First-principles data

monoclinic Ag₂Zn₃Ga₂ (C2/m, no. 12), (100) slab, 17.3-Å-thick slab / HSE / computed energy gap 0.00 eV
monoclinic Y₃RhNi (P2₁/m, no. 11) / r²SCAN / a-axis length 7.392 Å / length of lattice vector b 3.974 Å / length of lattice vector c 8.288 Å / density 6.180 g/cm^3 / average distance from each atom to its closest neighbor 2.799 Å / lattice angle β of the conventional cell 109.0 degrees
tetragonal ordered Mg₀.₅Cd₀.₂₅Hg₀.₂₅Se (I4̄2m, no. 121), Ga_Hg, 1/4 substitution / GGA-PBEsol / ΔE_sub 0.07 eV
monoclinic HfPt₄S₄Se₆ (C2/m, no. 12) / r²SCAN (remark: doubtful: it includes the strain energy of another functional's geometry) / formation energy per atom -0.70 eV per atom
hexagonal MgFe₆P₄ (P6̄m2, no. 187) / HISS / B0 252 GPa
monoclinic Ag₄Cu (C2/m, no. 12), V_Ag×, cell size N_atoms = 30 / HSE / electronic density of states near the Fermi level (within about 0.4 eV) 0.233 states/eV per atom
Sr6Al3GaAs8 (P1) / PET-OMAD-S+D3(BJ) (machine-learned potential) / G_Hill 29.76 GPa / Young's modulus E in the Hill approximation 74.61 GPa / highest phonon frequency at q = 0 for the cell used in the calculation 358.4 cm^-1 / formation energy referenced to the C2/c phases of Sr₃Ga₂As₄ and Sr₃Al₂As₄ -0.423 meV per atom / Hill-averaged Poisson ratio 0.254 / longitudinal acoustic velocity (polycrystalline average) 4.391 km s⁻¹
monoclinic AgNCO (P2₁/m, no. 11) / rev-vdW-DF2 / conduction-band effective mass 2.08 m0
PtNiCu3 (Imm2), (010) surface, 7.0 Å film / HSE / electronic density of states near the Fermi level (within about 0.2 eV) 0.312 states/eV per atom
Al2In2PAsSb2 (Amm2) / r²SCAN / longitudinal acoustic velocity (polycrystalline average) 4.650 km s⁻¹ / transverse elastic wave velocity in the polycrystal 2.601 km s⁻¹ / θD from the mean sound velocity 283.9 K
orthorhombic Ta₂NbMoS₈ (Pmm2, no. 25) / rVV10 / electronic density of states near the Fermi level (within about 0.4 eV) 0.584 states/eV per atom
tetragonal Ga₂SnTe (I4̄2d, no. 122) / LDA (remark: doubtful: it includes the strain energy of another functional's geometry) / formation energy per atom -0.13 eV per atom
CsSr2Nb3O10 (P4/mmm), Mo substituting for Nb (6-fold site), 1 in 6 / r²SCAN / ΔE_sub 2.79 eV
monoclinic Rb₄AsI (C2/m, no. 12) / SevenNet-0 (machine-learned potential) / volume 55.2 Å³ per atom
CsNaZnS₂, thin film exposing the (001) face, film thickness ~8 Å, plane indexed on the ordered lattice, Te replacing the outermost S atoms / vdW-DF3-opt1 / electron affinity χ 3.12 eV
triclinic InSe₃ (P1, no. 1), ultrathin sheet, 2-layer / optB88-vdW (remark: doubtful) / valence band maximum below the vacuum level 4.85 eV